Q: What does AM05 give for CuAu-ordered Ga0.5Al0.5As?
A: The computed Eg is 1.15 eV.